Within HSE06, tetragonal BaMgZnGa<sub>2</sub> [I-4m2] is found to have a formation energy of -0.3 eV/atom.
Within MACE-MPA-0+D3(BJ) (machine-learned potential), NaAgAl2S2Te2 [C2] is found to have a formation energy of -0.7 eV/atom.
monoclinic Be<sub>2</sub>Pb<sub>2</sub>PAs<sub>3</sub> [C2] was studied in optB88-vdW (remark: doubtful: it includes the strain energy of another functional's geometry), where its formation energy equals 0.0 eV/atom.
BAl2PAs2 [Immm] was studied in r2SCAN, where its formation energy equals 0.2 eV/atom.
Within PET-OMAD-S (machine-learned potential), orthorhombic AgAlSeTe [I2<sub>1</sub>2<sub>1</sub>2<sub>1</sub>] is found to have a formation energy of -0.4 eV/atom.
Within r2SCAN+rVV10, HfRePtSe6 [P3m1] is found to have a formation energy of -0.7 eV/atom.
Within PET-OMat-S (machine-learned potential), tetragonal NiCo<sub>2</sub>GeSi<sub>2</sub> [P4mm] is found to have a formation energy of -0.3 eV/atom.
hexagonal HfTi<sub>2</sub>B<sub>6</sub> [P6/mmm] was studied in MS2, where its formation energy equals -1.0 eV/atom.
Within MS2, tetragonal NbIr<sub>2</sub>Cu [P4/mmm] (remark: doubtful: it includes the strain energy of another functional's geometry) is found to have a formation energy of -0.3 eV/atom.
Within LDA, monoclinic CaGe<sub>2</sub>AsP [P2/m] is found to have a formation energy of -0.5 eV/atom.
Within HSE06, tetragonal MgAg<sub>2</sub>SnTe<sub>4</sub> [I-42m] (remark: doubtful: it includes the strain energy of another functional's geometry) is found to have a formation energy of -0.4 eV/atom.
Within PET-OMat-S (machine-learned potential), trigonal Fe<sub>3</sub>AlNi<sub>2</sub> [P3m1] is found to have a formation energy of 0.0 eV/atom.